[PBEsol] V4ZnSnC2 in P-6m2, hexagonal: second-order elastic constant C33 = 282.3 GPa, second-order elastic constant C44 = 105.9 GPa, isotropic Poisson ratio (VRH) = 0.242, aggregate compressional wave velocity VP = 6.706 km/s, shear sound speed (polycrystalline) = 3.910 km/s, θD^el = 558.4 K
[PBEsol] LaRuZnB2 in I-4m2, tetragonal: second-order elastic constant C33 = 158.0 GPa, second-order elastic constant C44 = 60.26 GPa, isotropically averaged Drude plasma energy = 4.445 eV, free-carrier plasma energy in the ab plane = 4.792 eV, bare c-axis plasma frequency ωp,c = 3.653 eV, ρ × λ (directional average) = 10.42 10⁻¹⁶ Ω m²
[PBEsol] Zr3AuAl3Si2 in P-62m, hexagonal: second-order elastic constant C33 = 201.7 GPa, second-order elastic constant C44 = 86.29 GPa, isotropic Poisson ratio (VRH) = 0.329, aggregate compressional wave velocity VP = 5.629 km/s, shear sound speed (polycrystalline) = 2.841 km/s, θD^el = 368.4 K
[PBEsol] InZrAg in P6_3/mmc, hexagonal: second-order elastic constant C33 = 163.9 GPa, second-order elastic constant C44 = 51.25 GPa, isotropically averaged Drude plasma energy = 4.521 eV, free-carrier plasma energy in the ab plane = 2.656 eV, bare c-axis plasma frequency ωp,c = 6.870 eV, ρ × λ (directional average) = 11.49 10⁻¹⁶ Ω m²
[PBEsol] WNbGeSi3 in P4/mmm, tetragonal: second-order elastic constant C33 = 438.5 GPa, second-order elastic constant C44 = 196.3 GPa, isotropic Poisson ratio (VRH) = 0.179, aggregate compressional wave velocity VP = 7.002 km/s, shear sound speed (polycrystalline) = 4.379 km/s, θD^el = 592.5 K
[PBEsol] SrPbP in P4/nmm: second-order elastic constant C33 = 89.46 GPa, second-order elastic constant C44 = 17.35 GPa, isotropic Poisson ratio (VRH) = 0.271, aggregate compressional wave velocity VP = 3.424 km/s, shear sound speed (polycrystalline) = 1.919 km/s, θD^el = 206.8 K
[PBEsol] BaPdSbO6 in P312, trigonal: second-order elastic constant C33 = 105.8 GPa, second-order elastic constant C44 = 33.03 GPa, isotropic Poisson ratio (VRH) = 0.332, aggregate compressional wave velocity VP = 5.004 km/s, shear sound speed (polycrystalline) = 2.509 km/s, θD^el = 337.3 K
[PBEsol] CaAu4Ag2 in I4/mmm, tetragonal: second-order elastic constant C33 = 192.1 GPa, second-order elastic constant C44 = 17.08 GPa, isotropic Poisson ratio (VRH) = 0.387, aggregate compressional wave velocity VP = 3.378 km/s, shear sound speed (polycrystalline) = 1.449 km/s, θD^el = 182.8 K
[HSE06] MgAl2Se4 in I-42m, tetragonal: second-order elastic constant C33 = 52.12 GPa, second-order elastic constant C44 = 21.72 GPa, isotropic Poisson ratio (VRH) = 0.282
[PBEsol] RuCoNi2Si8 in P4/mmm, tetragonal: second-order elastic constant C33 = 218.8 GPa, second-order elastic constant C44 = 84.88 GPa, isotropic Poisson ratio (VRH) = 0.355, aggregate compressional wave velocity VP = 6.823 km/s, shear sound speed (polycrystalline) = 3.235 km/s, θD^el = 457.5 K
[PBEsol] Ta3CuZn2 in P4/mmm, tetragonal: second-order elastic constant C33 = 242.8 GPa, second-order elastic constant C44 = 127.2 GPa, isotropic Poisson ratio (VRH) = 0.317, aggregate compressional wave velocity VP = 4.580 km/s, shear sound speed (polycrystalline) = 2.370 km/s, θD^el = 319.2 K
[HSE06] LaAl2C2 in P-3m1: second-order elastic constant C33 = 293.4 GPa, second-order elastic constant C44 = 140.4 GPa, isotropic Poisson ratio (VRH) = 0.172, aggregate compressional wave velocity VP = 7.715 km/s, shear sound speed (polycrystalline) = 4.857 km/s, θD^el = 662.4 K
[PBEsol] Ti2PtAl3 in P3m1, trigonal: second-order elastic constant C33 = 275.6 GPa, second-order elastic constant C44 = 44.01 GPa, isotropic Poisson ratio (VRH) = 0.344, aggregate compressional wave velocity VP = 5.248 km/s, shear sound speed (polycrystalline) = 2.559 km/s, θD^el = 339.9 K
[PBEsol] Nb4N2SnS in P-6m2, hexagonal: second-order elastic constant C33 = 283.2 GPa, second-order elastic constant C44 = 83.57 GPa, isotropic Poisson ratio (VRH) = 0.366, aggregate compressional wave velocity VP = 5.673 km/s, shear sound speed (polycrystalline) = 2.608 km/s, θD^el = 360.9 K
[GAM] Li2TlSbO4 in I-42m: second-order elastic constant C33 = 54.24 GPa, second-order elastic constant C44 = 15.43 GPa, isotropic Poisson ratio (VRH) = 0.338, aggregate compressional wave velocity VP = 3.514 km/s, shear sound speed (polycrystalline) = 1.736 km/s, θD^el = 233.2 K
[PBEsol] Cu3WAs2 in P-4m2, tetragonal: second-order elastic constant C33 = 286.9 GPa, second-order elastic constant C44 = 22.92 GPa, isotropic Poisson ratio (VRH) = 0.379, aggregate compressional wave velocity VP = 4.474 km/s, shear sound speed (polycrystalline) = 1.973 km/s, θD^el = 272.5 K
[PBEsol] SrAg5Ga in I-4m2, tetragonal: second-order elastic constant C33 = 148.0 GPa, second-order elastic constant C44 = 16.64 GPa, isotropic Poisson ratio (VRH) = 0.381, aggregate compressional wave velocity VP = 3.536 km/s, shear sound speed (polycrystalline) = 1.549 km/s, θD^el = 194.2 K
[PBEsol] Ta2V2WMn in P4mm, tetragonal: second-order elastic constant C33 = 372.9 GPa, second-order elastic constant C44 = 61.90 GPa, isotropic Poisson ratio (VRH) = 0.354, aggregate compressional wave velocity VP = 5.016 km/s, shear sound speed (polycrystalline) = 2.385 km/s, θD^el = 327.6 K
[PBEsol] MoTaNbC3 in P4mm, tetragonal: second-order elastic constant C33 = 760.4 GPa, second-order elastic constant C44 = 137.8 GPa, isotropic Poisson ratio (VRH) = 0.259, aggregate compressional wave velocity VP = 7.566 km/s, shear sound speed (polycrystalline) = 4.317 km/s, θD^el = 648.1 K
[PBEsol] W2RuAl3 in P63/mmc: second-order elastic constant C33 = 416.8 GPa, second-order elastic constant C44 = 121.9 GPa, isotropic Poisson ratio (VRH) = 0.257, aggregate compressional wave velocity VP = 5.940 km/s, shear sound speed (polycrystalline) = 3.398 km/s, θD^el = 464.0 K
[PBEsol] B4AsBi3 in I-42m, tetragonal: second-order elastic constant C33 = 169.2 GPa, second-order elastic constant C44 = 91.71 GPa, frequency of the highest optical mode at Γ in the computed cell = 610.6 cm^-1, isotropic Poisson ratio (VRH) = 0.183, aggregate compressional wave velocity VP = 4.805 km/s, shear sound speed (polycrystalline) = 2.993 km/s
[PBEsol] Cu3SnTe4 in I-42m, tetragonal: second-order elastic constant C33 = 74.16 GPa, second-order elastic constant C44 = 25.14 GPa, isotropic Poisson ratio (VRH) = 0.355, aggregate compressional wave velocity VP = 3.620 km/s, shear sound speed (polycrystalline) = 1.714 km/s, θD^el = 191.7 K
[PBEsol] TiWSi2C4 in P3m1, trigonal: second-order elastic constant C33 = 389.6 GPa, second-order elastic constant C44 = 39.50 GPa, isotropic Poisson ratio (VRH) = 0.342, aggregate compressional wave velocity VP = 7.132 km/s, shear sound speed (polycrystalline) = 3.496 km/s, θD^el = 517.9 K
[PBEsol] ordered Hf0.5Zr0.5GeAs in P4mm, tetragonal: second-order elastic constant C33 = 238.6 GPa, second-order elastic constant C44 = 55.79 GPa, isotropic Poisson ratio (VRH) = 0.239, aggregate compressional wave velocity VP = 5.144 km/s, shear sound speed (polycrystalline) = 3.011 km/s, θD^el = 377.9 K